Calculated properties

| formula | system | method | remark | outward kinetic energy left to the S once it has escaped (estimated after a recoil of 6.802 eV) [eV] | outward kinetic energy left to the S once it has escaped (estimated after a recoil of 7.177 eV) [eV] |
|---|---|---|---|---|---|
| monolayer of MoS2 to which 5.7 O per nm² have been added | recoil ejection of S from the surface, kick along the outward normal to the S atom, which has 2 S-Mo and 1 S-S bonds to the surface and lies 4.55 Å below the highest atom, 1.40 nm² cell at 0 K | r2SCAN molecular dynamics | not checked against measurements | 0.85 | 1.16 |